* decomposition of adsorbed Al(CH3)3Cl to adsorbed Al(CH3)2Cl and adsorbed CH3 on the Ru(0001) surface: RPBE//rev-vdW-DF2 (remark: this method puts whole depositions too far uphill; a bond is so stretched that an adsorbate may be little more than its pieces) energy of reaction with all species adsorbed separately 0.16 eV